DFT results

According to PBE, the (110) surface plane of tetragonal RuIr (P4/mmm, #123) (7.7 Å film) has a workfunction of 5.25 eV.